First-principles data

When an O atom (bonded to C; O-C 1.14 Å; one of 2 alike) of intact adsorbed dicobalt hexacarbonyl tert-butylacetylene on bare Ir(111) (coverage 0.63 per nm²) is calculated with RPBE ΔSCF on r2SCAN+rVV10 geometries (remark: its lab check passed, but had no case like this; partly dissociated, with a bond stretched by over 18%; at best metastable, as a reacted form is lower; a charge-transfer final state, so the main line may lie higher), the O 1s BE (vs. E_F, one-point calibration to experiment) is 532.26 eV.